Simulation summary

Hf2NbTe6 in P-31m, no. 162, P-31m chemical order, 67% hetero-pairs by r2SCAN+D3(BJ) => mean atomic volume 29.0 Å³/atom